At the DFT (r2SCAN) level, Ru substituting for Rh at the Σ5 (310)[001] symmetric tilt grain boundary in RhAl with the CsCl structure (substituting on the most open Rh site, one solute atom per 0.84 nm²) (remark: not checked against measurements) shows an energy change on moving the solute from a substitutional site in bulk RhAl to the segregation site of 0.21 eV.